K2AlCl4F in P4/mmm
functional: r2SCAN+rVV10
energy separation between the two highest valence bands: 0.43 eV